| Compound | System | Functional | Remark | Fractional coverage based on van der Waals radii | Maximum pinhole diameter [Å] | Mean molecular height above the surface, measured to the topmost atom [Å] |
|---|---|---|---|---|---|---|
| a-SiO2 slab with 4.1 surface OH per nm² | inhibitor layer of trichloro(propyl)silane (bound by Si(nPr)Cl3 + H* → SiC3H7Cl2* + HCl), A = 1.45 nm², θ = 0.7 molecules nm⁻² | r2SCAN+rVV10 | one patch of a glass that a learned potential made; the slab has a lower form; this layer may not form | 0.26 | 8.8 | 3.3 |